We ran r²SCAN+rVV10 on a substrate-free ZrO2 film 5 cation layers thick, cut parallel to the (101) plane of the tetragonal P42/nmc crystal (indexed in a 3.6 × 3.6 × 5.2 Å basis, double-sided H2O adsorption, 5 per side per 45 Å² cell) (remark: not checked against measurements; some molecules are loosely bound and turn easily; sensitive to the arrangement of H) and found that its mean bond length of oxygen with 3 cation neighbours on the face of lower vacuum level E_vac is 2.09 Å, its average net charge from Bader partitioning for oxygen bonded to 3 cations at the surface with the lower vacuum energy level is -1.29 e, its mean bond length of oxygen with 4 cation neighbours on the face of lower vacuum level E_vac is 2.25 Å, its average net charge from Bader partitioning for oxygen bonded to 4 cations at the surface with the lower vacuum energy level is -1.33 e, its ⟨d(OH–cation)⟩ for OH bound to 1 cation (lower-vacuum-level surface) is 2.13 Å and its average Bader charge q(OH) at sites with 1 nearest-neighbour cation on the face of lower vacuum level is -0.70 e. When a free-standing (011) film of 12 cation layers cut from polar orthorhombic (Pca21) HfO2 (polar axis c, with 3 H2O taken up on each face and 1 × (H⁺ taken off on the positive face and H⁺ added on the negative face) per 37 Å² cell) is calculated with r²SCAN+rVV10 (remark: not checked against measurements), the mean M–(μ_3-O) bond distance on the face with positive bound charge is 2.10 Å, the ⟨q_Bader⟩ of O_3c at the positive polar surface is -1.31 e, the average bond length of OH coordinated to 1 cation on the positively polarized surface is 2.06 Å, the average QTAIM charge of OH with 1 cation neighbor at the surface with positive polarization charge is -0.68 e, the avg. OH–cation bond length (CN 2, positive polar face) is 2.15 Å and the mean atoms-in-molecules (AIM) charge of OH shared by 2 cations on the positively poled face is -0.69 e. We ran r²SCAN+rVV10 on a substrate-free Hf0.5Zr0.5O2 film 3 cation layers thick, cut parallel to the (101) plane of the tetragonal P42/nmc crystal (4 O replaced (2 F for each) per 45 Å² surface cell per side, layer-by-layer Hf/Zr ordering, indices of the 3.6 × 3.6 × 5.2 Å bulk cell) (remark: not checked against measurements; the film left that phase as it relaxed, and what it became depends on the search; the phase may yet survive in DFT) and found that its mean bond length of oxygen with 3 cation neighbours on the face of lower vacuum level E_vac is 2.09 Å, its average net charge from Bader partitioning for oxygen bonded to 3 cations at the surface with the lower vacuum energy level is -1.30 e, its mean bond length of oxygen with 4 cation neighbours on the face of lower vacuum level E_vac is 2.25 Å and its average net charge from Bader partitioning for oxygen bonded to 4 cations at the surface with the lower vacuum energy level is -1.30 e.